First-principles data

collision-limit rate theory on r2SCAN-D4//ωB97X-D3(BJ) predicts that the protolytic elimination of HCl from YCl3 + N2H4 to form Y(NH2NH)Cl2 in the gas phase (remark: the same calculation in ωB97M-V missed its lab check on rates; no saddle was found, and the real rate may be far lower; the pair may be trapped as a complex) has an upper limit to log₁₀ k at 100 °C (high-pressure limit, k in cm³ molecule⁻¹ s⁻¹) of -16.4, an upper limit to log₁₀ k at 200 °C (high-pressure limit, k in cm³ molecule⁻¹ s⁻¹) of -15.0, an upper limit to log₁₀ k at 300 °C (high-pressure limit, k in cm³ molecule⁻¹ s⁻¹) of -14.0 and an upper limit to log₁₀ k at 400 °C (high-pressure limit, k in cm³ molecule⁻¹ s⁻¹) of -13.3.